crystal	space group	case	theory	remark	result
zincblende GeSi	F-43m	Rh substituting for Si	r2SCAN with HSE06 band edges	-	upper limit of the stable charge-state range 1 e; q_min (lowest stable charge state) -1 e
tungstenite (WS2)	P63/mmc	Sc substituting for W	r2SCAN+rVV10 with HSE06 band edges	this method missed its lab check	upper limit of the stable charge-state range 0.00 e
Sc_Mo point defect in suspended monolayer 2H-MoSe2	-	-	dielectric-dependent range-separated hybrid r2SCAN	-	largest stable q (signed) 1 e; q_min (stable charge states) -2 e
ScAl7N8	Cm	Ba substituting for Sc, ordered alloy	DD-RSH-CAM	a further charge may be stable; this method missed its lab check	upper limit of the stable charge-state range 2 e; q_min (lowest stable charge state) -1 e